First-principles data

a rhombohedral YI<sub>3</sub>(0001)/rhombohedral UO<sub>2</sub>F<sub>2</sub>(0001) heterostructure was studied in r2SCAN+rVV10 with HSE06 band edges, where its valence-band edge of YI<sub>3</sub> above that of UO<sub>2</sub>F<sub>2</sub> equals 3.22 eV and its conduction-band edge of YI<sub>3</sub> above that of UO<sub>2</sub>F<sub>2</sub> equals 2.29 eV. Within r2SCAN+rVV10 with HSE06 band edges, Pd(111) deposited on Y<sub>2</sub>SiO<sub>5</sub>(001) is found to have a Schottky barrier to the conduction band of 3.97 eV. amorphous Si0.6Ho0.4O1.8 on 4H-SiC was studied in r2SCAN with hybrid band edges (remark: a learned potential made the glass; 4f levels left out), where its valence band offset (barrier for holes) equals 2.815 eV. Within r2SCAN+rVV10, ferroelectric orthorhombic ZrO<sub>2</sub>(210) deposited on hexagonal WN(0001) (remark: an idealized interface; this method failed its lab check) is found to have an inverse areal capacitance of the interface with ions held fixed of 0.4 m²/F and an extra SiO₂-equivalent thickness with electronic screening only of 0.1 Å. Within r2SCAN, InGaP<sub>2</sub>(001) contacted by NbC is found to have an interfacial energy σ of 0.46 J/m². Si in place of Ga at the interface of Pt(001) on GaN(0001) (1.42×10¹⁴ per cm²) was studied in r2SCAN (remark: a nearly equal site gives another shift; the cell has a built-in field; a lone dopant may differ; an idealized interface; this method failed its lab check on Si and Ge), where its electron barrier height equals 0.85 eV and its Schottky barrier height for holes equals 1.50 eV. a trigonal BiPO<sub>4</sub>(0001)/rhombohedral Sb<sub>2</sub>TeSe<sub>2</sub>(0001) heterostructure was studied in r2SCAN+rVV10 with HSE06 band edges, where its valence-band edge of BiPO<sub>4</sub> above that of Sb<sub>2</sub>TeSe<sub>2</sub> equals -2.54 eV. AlAs(001) contacted by YNi<sub>3</sub> was studied in r2SCAN, where its interfacial energy σ equals 0.04 J/m². a crystalline NiOs electrode on ZrO<sub>2</sub>, interfacial oxygen 2 nm⁻² was studied in r2SCAN (remark: a learned potential made the glass), where its vacuum WF of the gate electrode with the dielectric removed equals 5.657 eV and its rigid work of separation equals 1.875 J/m². Within r2SCAN+rVV10 with HSE06 band edges, a cubic GaAs(110)/monoclinic TiS<sub>3</sub>(001) heterostructure is found to have a valence-band edge of GaAs above that of TiS<sub>3</sub> of 0.63 eV and a conduction-band edge of GaAs above that of TiS<sub>3</sub> of 0.85 eV. Within r2SCAN+rVV10, rutile IrO<sub>2</sub>(101) deposited on TiO<sub>2</sub>(101) [P4<sub>2</sub>/mnm] (remark: this method failed a lab check: work of separation) is found to have a work per unit area to separate the interface into two free surfaces of 3.59 J/m². Within a dielectric-dependent hybrid with spin–orbit coupling, PbTiO3/K0.5Ag0.5Ta0.5Nb0.5O3 on SrTiO3(001) (remark: this method failed a lab check: barrier for electrons) is found to have a conduction-band edge of K<sub>0.5</sub>Ag<sub>0.5</sub>Ta<sub>0.5</sub>Nb<sub>0.5</sub>O<sub>3</sub> above that of PbTiO<sub>3</sub> of -0.130 eV. GaN covered by Nb<sub>0.8</sub>Ho<sub>0.2</sub>O<sub>2.3</sub> was studied in r2SCAN with hybrid band edges (remark: a learned potential made the glass; this method failed a lab check: barrier for electrons; 4f levels left out), where its conduction band offset (barrier for electrons) equals 1.054 eV. a rhombohedral SrCN<sub>2</sub>(01-12)/TiO<sub>2</sub>(112) [I4<sub>1</sub>/amd] heterostructure was studied in r2SCAN+rVV10 with HSE06 band edges, where its valence-band edge of SrCN<sub>2</sub> above that of TiO<sub>2</sub> equals 1.51 eV and its conduction-band edge of SrCN<sub>2</sub> above that of TiO<sub>2</sub> equals 2.32 eV. Within r2SCAN, InGaP<sub>2</sub>(001) contacted by YCu<sub>2</sub> is found to have an interfacial energy σ of -1.20 J/m². Within r2SCAN+rVV10 with HSE06 band edges, a tetragonal MgH<sub>2</sub>(100)/orthorhombic RuGa<sub>2</sub>(111) heterostructure is found to have a valence-band edge of MgH<sub>2</sub> above that of RuGa<sub>2</sub> of -3.62 eV and a conduction-band edge of MgH<sub>2</sub> above that of RuGa<sub>2</sub> of 0.67 eV.